crystal, system, theory, remark, result
a-Al2O3 (7.2 OH/nm²), "reaction OH* + CF3C2H4SH → C3H4F3S* + H2O, surface cell area 1.11 nm², p = 10 Pa", transition-state theory on ωB97M-V//r2SCAN+rVV10, r2SCAN+rVV10 missed its lab check on sticking probabilities; a lower path may exist; one patch of a glass that a learned potential made; the slab has a lower form, "log10 of net reaction events per site per second at 150 °C, disregarding competing reactions -2.8; log10 of net reaction events per site per second at 250 °C, disregarding competing reactions -2.7; log10 of net reaction events per site per second at 350 °C, disregarding competing reactions -2.5; log10 of net reaction events per site per second at 450 °C, disregarding competing reactions -2.4"
gaseous SeOF4⁺, "doublet, cation of: tetrafluorooxoselenium", ωB97X-D3(BJ), -, ZPE correction 0.385 eV; lowest normal-mode frequency (harmonic) 136 cm⁻¹; highest ν_harm 868 cm⁻¹
thin melt-quenched SiO2 liner on MnP-type PdSi(010), "surface cell of 137 Å², layer of 39 atoms/nm², ensemble average over 2 samples", r2SCAN + Boltzmann transport, this method missed its lab check on pure metals; a learned potential made the layer, "drift-momentum loss fraction 1 − p on electron scattering (specular = 0) 0.925; resistivity increase due to surface scattering times film thickness, per surface, for thick films, averaged over the direction of current flow 21.25 μΩ cm nm; dρ/d(1/t) per surface in the thick-film limit, J ∥ [100] 16.21 μΩ cm nm; dρ/d(1/t) per surface in the thick-film limit, J ∥ [001] 26.30 μΩ cm nm"
gas-phase dissociative electron attachment e⁻ + TaCl(NMe2) → Ta(NMe2) + Cl⁻, -, ωB97M-V//ωB97X-D3(BJ), not checked against measurements; a ground state's spin is unsure; spin-contaminated, reaction threshold energy from thermochemistry at 0 K 1.47 eV